compound	symmetry	case	theory	remark	result
β-Si3N4	P63/m	Hf on Si's site next to Si on N's site	hybrid DFT (HSE06)	Hf_Si–Si_N(+3) may not be converged	E_b (isolated defects minus complex) for Hf_Si⁰ + Si_N²⁺ + h⁺ -> (Hf_Si–Si_N)³⁺ 2.98 eV
elemental silicon	-	complex formed by substitutional Ga and substitutional P	hybrid DFT (HSE06)	-	E_b (isolated defects minus complex) for Ga_Si¹⁻ + P_Si¹⁺ -> (Ga_Si–P_Si)⁰ 0.76 eV
HfO2	Pca21	Al on Hf's site next to Mg on Hf's site	DFT (r2SCAN)	the host may rearrange around Al_Hf–Mg_Hf(0); the host may rearrange around Mg_Hf(0)	E_b (isolated defects minus complex) for Al_Hf⁰ + Mg_Hf⁰ -> (Al_Hf–Mg_Hf)⁰ 1.24 eV
monoclinic zirconium(IV) oxide	-	complex formed by a Mg atom occupying a Zr lattice site and a Si atom occupying a Zr lattice site	DFT (r2SCAN)	some electrons of Mg_Zr–Si_Zr(-3) may be the host's own	E_b (isolated defects minus complex) for Mg_Zr²⁻ + Si_Zr¹⁻ -> (Mg_Zr–Si_Zr)³⁻ 0.26 eV
4H-carborundum	-	complex formed by a Ge atom occupying a Si lattice site and a Si vacancy	hybrid DFT (HSE06)	Ge_Si–v_Si(0) can rearrange into a lower defect; Ge_Si–v_Si can rearrange into a lower defect; v_Si can rearrange into a lower defect	E_b (isolated defects minus complex) for Ge_Si⁰ + V_Si⁰ -> (Ge_Si–V_Si)⁰ -0.03 eV
ordered Hf₀.₅Zr₀.₅O₂	Pc	hafnium–oxygen divacancy, atomically ordered alloy	hybrid DFT (HSE06)	the host may rearrange around v_Hf–v_O(0); v_Hf(0) can rearrange into a lower defect; the host may rearrange around v_Hf(0); v_Hf can rearrange into a lower defect	E_b (isolated defects minus complex) for neutral defects 6.28 eV
α-quartz SiO2	P3221	C on O's site next to Zr on Si's site	hybrid DFT (HSE06)	C_O–Zr_Si(+4) has rearranged away from the named sites; C_O–Zr_Si(+4) may not be converged; the host may rearrange around C_O–Zr_Si(+4); a lower state of C_O–Zr_Si(+4) may be missing	E_b (isolated defects minus complex) for C_O²⁺ + Zr_Si⁰ + 2 h⁺ -> (C_O–Zr_Si)⁴⁺ 2.63 eV
zinc monoxide	-	complex formed by a Sn atom occupying a Zn lattice site and an O vacancy	hybrid DFT (HSE06)	Sn_Zn–v_O(+4) may not be converged	E_b (isolated defects minus complex) for Fermi energy at the valence band edge -2.12 eV
aluminium nitride	-	complex formed by a B atom occupying an Al lattice site and a Be atom occupying an Al lattice site	PBE0	-	E_b (isolated defects minus complex) for B_Al⁰ + Be_Al⁰ -> (B_Al–Be_Al)⁰ 0.50 eV; E_b (isolated defects minus complex) for B_Al⁰ + Be_Al¹⁻ -> (B_Al–Be_Al)¹⁻ 0.00 eV
θ-Al2O3	C2/m	F on O's site next to N on O's site	hybrid DFT (HSE06)	-	E_b (isolated defects minus complex) for Fermi energy at the valence band edge -1.45 eV; E_b (isolated defects minus complex) for Fermi energy at mid-gap 0.88 eV; E_b (isolated defects minus complex) for Fermi energy at the conduction band edge 0.11 eV; E_b (isolated defects minus complex) for neutral defects 4.56 eV
indium monophosphide	-	complex formed by a Cd atom occupying an In lattice site and a Sn atom occupying an In lattice site	hybrid DFT (HSE06)	-	E_b (isolated defects minus complex) for Fermi energy at the valence band edge 0.31 eV; E_b (isolated defects minus complex) for Fermi energy at mid-gap 0.31 eV; E_b (isolated defects minus complex) for Fermi energy at the conduction band edge 0.31 eV; E_b (isolated defects minus complex) for neutral defects 1.66 eV
β-gallium sesquioxide	-	complex formed by a C atom occupying an O lattice site and a Hf atom occupying a Ga lattice site	hybrid DFT (HSE06)	C_O–Hf_Ga(+5) may not be converged; the host may rearrange around C_O–Hf_Ga(+5); C_O(+5) may not be converged	E_b (isolated defects minus complex) for Fermi level at the host's own trapped hole's level -2.40 eV